Calculated properties

Compound & System & Functional & Remark & Band composition (share of the assigned motion) [%] \\
\hline
bare Cu(100) & band of the antisymmetric deformation of CH3 bonded to Si (mixed with the antisymmetric deformation of CH3 bonded to N; umbrella of CH3 bonded to N; 7 modes per cell) at the reacting site after the step SiMe3(NMe2) → SiMe3* + NMe2*, 1.0 nm² cell & r²SCAN+rVV10 & the product may have lower forms & 76 \\
low-cristobalite SiO$_{2}$(101) (single-silanol coverage: 4.9 nm⁻²) & band of the bend of CH bonded to two C and Ru (mixed with the C-C stretch of CH bonded to two C and Ru; the 4th highest in wavenumber of 6 such; 2 modes per cell) at the reacting site after the step O-H* + RuCpEt(CO)2 → O-Ru(C5H5)(CO)2* + C2H6, A$_{cell}$ = 1.6 nm² & r²SCAN+rVV10 & the product may have lower forms & 56 \\
clean (110) surface of tantalum & band of the bend of CH bonded to two C and Ta (the lower in wavenumber of 2 such; one mode per cell) at the reacting site after the step RuCp2 → Ru(C5H5)* + C5H5*, A$_{cell}$ = 1.2 nm² & r²SCAN+rVV10 & the product may have lower forms & 78 \\
NH$_{2}$/H-terminated Si(100)-(2×1) (one of each per dimer, all NH$_{2}$ on the same side of the dimer row) & band of the twist of CH2 bonded to C and N (mixed with the wag of CH2 bonded to C and N; 3 modes per cell) at the reacting site after the step N-H* + Hf(NEtMe)4 → N-Hf(NEtMe)3* + HNEtMe, A$_{cell}$ = 1.2 nm² & r²SCAN+rVV10 & the product may have lower forms & 59 \\